First-principles data

r²SCAN predicts that Ca2H2O2ClBr in P3m1 has a lowest zone-center optical phonon frequency (negative if imaginary) of 61.53 cm^-1, a mean electronic dielectric constant ε∞ of 2.908, a long-wavelength refractive index n∞ averaged over polarisation directions of 1.705 and a Δn (ne − no) of -0.018. HSE predicts that TaNi2 in Cmmm has a formation energy per atom of -0.04 eV atom⁻¹. GGA-PBEsol predicts that CaZnSi in I4_1md has a resistivity–mean free path product in the basal plane of 14.64 10⁻¹⁶ Ω m², an out-of-plane (c-axis) ρλ product of 39.00 10⁻¹⁶ Ω m², a Hill-averaged Poisson ratio of 0.249, a longitudinal sound velocity vl (polycrystalline) of 5.628 km s⁻¹, a S-wave velocity of the polycrystalline material of 3.252 km s⁻¹ and a θD^el of 392.6 K. DFT-LDA gives BaCd2AgZn in I4mm a DOS near EF (about ±0.2 eV) of 0.652 states/eV per atom. SevenNet-l3i5 (machine-learned potential) predicts that Rb2SrPb2Se4 in C2/m (remark: without LO-TO splitting) has a top zone-centre optical mode of 176 cm^-1. PET-OMAD-S (machine-learned potential) predicts that NbCuNi6 in Cmmm (-1% (001) biaxial strain) has a lowest zone-center optical phonon frequency (negative if imaginary) of 115.6 cm^-1. r²SCAN gives TiWPtAl3 in Amm2 a lattice parameter a of 4.194 Å, a lattice parameter b of 3.640 Å, a unit cell dimension c of 11.82 Å, a density ρ of 9.342 g/cm³ and a mean nearest-neighbor separation of 2.631 Å. GGA-PBEsol gives CrFeCoSi in F-43m (remark: without LO-TO splitting) a top zone-centre optical mode of 349 cm^-1. MACE-MPA-0 (machine-learned potential) predicts that MnFePdGa in F-43m has a compression modulus of 140 GPa. B3LYP gives Sc2InN3 in I4/mmm (+1.5% (001) biaxial strain) a calculated bandgap of 2.08 eV. PET-OMat-S (machine-learned potential) gives InAlPSb in Pmm2 (at 1.5 GPa) an average volume per atom of 27.2 Å3/atom. optB86b-vdW predicts that AgInSn in P2/m has a DOS near EF (about ±0.2 eV) of 0.366 states/eV per atom. GGA-PBEsol gives BaSr3O4 in Pm-3m (pressure: 2 GPa) (remark: without LO-TO splitting) a top zone-centre optical mode of 299 cm^-1. r²SCAN predicts that YScGe2O7 in C2 has a lowest zone-center optical phonon frequency (negative if imaginary) of 91.51 cm^-1. SCAN+rVV10 gives ZrTa3Si4Te4 in I4mm a calculated bandgap of 0.00 eV. HSE predicts that PdPt3Al8 in Pm-3m has a calculated bandgap of 0.00 eV.